Simulation summary

We ran rev-vdW-DF2 on Mo(PF$_{2}$)$_{2}$(PF$_{3}$)$_{3}$(ads) → Mo(PF$_{2}$)(PF$_{3}$)$_{3}$(ads) + PF$_{2}$(ads) on Mo(110) (remark: this method missed its lab check; a bond is so stretched that an adsorbate may be little more than its pieces; the path may not begin at the reactant's pose) and found that its activation barrier from the adsorbed reactant is 0.36 eV.
We ran rev-vdW-DF2 on the reaction CH* → C* + H* on Ni-terminated δ-Ni2Si(100) (axes b < a < c) (remark: this method missed its lab check) and found that its activation barrier from the adsorbed reactant is 1.14 eV.
When the transfer of one O atom from adsorbed CH$_{3}$NC(CH$_{3}$)(O)NCH$_{3}$ to the Ru(0001) surface to leave adsorbed Me-amd (Me-amd: N,N'-dimethylacetamidinate) is calculated with RPBE//rev-vdW-DF2, the activation barrier from the adsorbed reactant is 0.38 eV.
We ran optB88-vdW//rev-vdW-DF2 on TiNI$_{3}$(a) → TiNI$_{2}$(a) + I(a) on TiN(100)-N/Ti (remark: the same calculation in rev-vdW-DF2 missed its lab check) and found that its activation barrier from the adsorbed reactant is 0.30 eV.